Simulation summary

At the LAK + defect scattering theory level, Al vacancy in Al6Re (Cmcm) (the 8e Al site) (remark: not checked against measurements; only the initial slope, as a whole at.% may add far less; may not be converged with the cell's size) shows a residual resistivity in the dilute limit (averaged over directions) of 49.1 μΩ cm per at.%.

According to LAK + defect scattering theory, Ar on Al's site in Al3Sc (Pm-3m) (remark: not checked against measurements) has a residual resistivity in the dilute limit of 24.4 μΩ cm per at.%.

At the LAK + defect scattering theory level, a Si-site vacancy (V_Si) in orthorhombic Ni2Si (Pnma, orthorhombic) (remark: not checked against measurements) shows a residual resistivity in the dilute limit (averaged over directions) of 18.4 μΩ cm per at.%.

According to RPBE + defect scattering theory, substitutional Pt on the Si site (Pt_Si) in cubic CoSi (P213, cubic) (remark: not checked against measurements; only the initial slope, as a whole at.% may add far less; may not be converged with the cell's size; it's magnetic in only some functionals) has a residual resistivity in the dilute limit of 547 μΩ cm per at.%.

According to LAK + defect scattering theory, an Ir interstitial defect (Ir_i) in cubic CoSi2 (Fm-3m, cubic) (remark: not checked against measurements) has a residual resistivity in the dilute limit of 7.00 μΩ cm per at.%.

At the LAK + defect scattering theory level, a Si-site vacancy (V_Si) in tetragonal Mo5Si3 (I4/mcm, tetragonal) (the 8h Si site) (remark: not checked against measurements) shows a residual resistivity in the dilute limit (averaged over directions) of 25.4 μΩ cm per at.%.

According to RPBE + defect scattering theory, an Al self-interstitial (Al_i) in monoclinic AlAu (P21/m, monoclinic) (cell with β = 92°) (remark: not checked against measurements) has a residual resistivity in the dilute limit (averaged over directions) of 7.65 μΩ cm per at.%.

According to RPBE + defect scattering theory, an O interstitial defect (O_i) in tetragonal NbAl3 (I4/mmm, tetragonal) (D022 structure) (remark: not checked against measurements; only the initial slope, as a whole at.% may add far less) has a residual resistivity in the dilute limit (averaged over directions) of 20.5 μΩ cm per at.%.

According to LAK + defect scattering theory, an I substitutional (I_Nb) in cubic Nb (Im-3m, cubic) has a residual resistivity in the dilute limit of 6.47 μΩ cm per at.%.

According to PBEsol + defect scattering theory, interstitial Si in Rh2Si (Pnma) (remark: not checked against measurements; a host atom left its site as it relaxed; may depend on the cell's size) has a residual resistivity in the dilute limit (averaged over directions) of 91.1 μΩ cm per at.%.

According to RPBE + defect scattering theory, Mo on Al's site in CuAl2 (I4/mcm) (remark: not checked against measurements) has a residual resistivity in the dilute limit (averaged over directions) of 17.4 μΩ cm per at.%.

At the RPBE + defect scattering theory level, a B interstitial defect (B_i) in orthorhombic PtSi (Pnma, orthorhombic) (remark: not checked against measurements; the crystal distorts easily, so it may depend on the cell; a host atom left its site as it relaxed; another form has nearly the same energy) shows a residual resistivity in the dilute limit (averaged over directions) of 39.2 μΩ cm per at.%.

At the RPBE + defect scattering theory level, a Te substitutional (Te_Rh) in cubic Rh (Fm-3m, cubic) shows a residual resistivity in the dilute limit of 3.95 μΩ cm per at.%.

According to LAK + defect scattering theory, an O interstitial defect (O_i) in orthorhombic ZrSi2 (Cmcm, orthorhombic) (remark: not checked against measurements) has a residual resistivity in the dilute limit (averaged over directions) of 32.2 μΩ cm per at.%.

At the PBEsol + defect scattering theory level, a Sc substitutional (Sc_Mo) in cubic Mo (Im-3m, cubic) shows a residual resistivity in the dilute limit of 1.61 μΩ cm per at.%.

At the r2SCAN + defect scattering theory level, interstitial N in Al2Lu (Fd-3m) (remark: not checked against measurements) shows a residual resistivity in the dilute limit of 24.6 μΩ cm per at.%.